Calculated properties

Cu2ZnSiTe2S2 (C2) by DFT-r2SCAN (remark: signs depend on the cell's orientation) -> piezoelectric constant e<sub>14</sub> 0.06 C/m2, piezoelectric constant e<sub>16</sub> 0.02 C/m2, piezoelectric constant e<sub>21</sub> 0.06 C/m2, piezoelectric constant e<sub>22</sub> 0.07 C/m2, piezoelectric constant e<sub>23</sub> 0.05 C/m2, piezoelectric constant e<sub>25</sub> 0.04 C/m2
Ca<sub>4</sub>SbPO (I4mm) by DFT-r2SCAN (remark: signs depend on the cell's orientation) -> piezoelectric constant e<sub>15</sub> -0.05 C/m2, piezoelectric constant e<sub>31</sub> -0.04 C/m2, piezoelectric constant e<sub>33</sub> 0.71 C/m2
Zn<sub>3</sub>In<sub>2</sub>Te<sub>6</sub> (R3) by r²SCAN+rVV10 and r²SCAN (remark: signs depend on the cell's orientation) -> piezoelectric constant e<sub>11</sub> 0.11 C/m2, piezoelectric constant e<sub>14</sub> 0.01 C/m2, piezoelectric constant e<sub>15</sub> -0.09 C/m2, piezoelectric constant e<sub>22</sub> 0.00 C/m2, piezoelectric constant e<sub>31</sub> -0.05 C/m2, piezoelectric constant e<sub>33</sub> 0.02 C/m2
ZnMn2SnO6 (R3) by r²SCAN+U and HSE06 (remark: signs depend on the cell's orientation) -> piezoelectric constant e<sub>11</sub> 0.44 C/m2, piezoelectric constant e<sub>14</sub> -0.17 C/m2, piezoelectric constant e<sub>15</sub> 0.06 C/m2, piezoelectric constant e<sub>22</sub> -0.14 C/m2, piezoelectric constant e<sub>31</sub> -0.07 C/m2, piezoelectric constant e<sub>33</sub> 0.11 C/m2
Tl<sub>4</sub>CdV<sub>5</sub>O<sub>15</sub>Cl (P4) by DFT-r2SCAN (remark: signs depend on the cell's orientation) -> piezoelectric constant e<sub>14</sub> -0.08 C/m2, piezoelectric constant e<sub>15</sub> -0.21 C/m2, piezoelectric constant e<sub>31</sub> -0.18 C/m2, piezoelectric constant e<sub>33</sub> -0.57 C/m2
AgAlSnTe<sub>4</sub> (I-4) by r²SCAN+rVV10 and r²SCAN (remark: signs depend on the cell's orientation) -> piezoelectric constant e<sub>14</sub> 0.09 C/m2, piezoelectric constant e<sub>15</sub> 0.06 C/m2, piezoelectric constant e<sub>31</sub> 0.11 C/m2, piezoelectric constant e<sub>36</sub> 0.19 C/m2
NiP<sub>2</sub>O<sub>7</sub> (P2<sub>1</sub>) by r²SCAN+U (remark: signs depend on the cell's orientation) -> piezoelectric constant e<sub>34</sub> 0.36 C/m2, piezoelectric constant e<sub>36</sub> 0.05 C/m2
ZnFeTi(PO<sub>4</sub>)<sub>3</sub> (R3c) by r²SCAN+U and HSE06 (remark: signs depend on the cell's orientation) -> piezoelectric constant e<sub>15</sub> -0.01 C/m2, piezoelectric constant e<sub>22</sub> 0.00 C/m2, piezoelectric constant e<sub>31</sub> 0.00 C/m2, piezoelectric constant e<sub>33</sub> -0.21 C/m2